Computed values

Cu(BF4)F (space group P21/c, No. 14) / r2SCAN meta-GGA (remark: without LO-TO splitting) / highest zone-center phonon 1187 cm⁻¹
intermetallic FeZn (101) surface (space group P4/mmm, No. 123) / r2SCAN meta-GGA / surface energy 1.75 J/m²
BeAlB (space group F-43m), (110) surface / r2SCAN meta-GGA / work function 4.42 eV
AlSiCN (10-10) surface (space group P3m1, No. 156) / r²SCAN+rVV10 (remark: may be polar) / surface energy 3.00 J/m²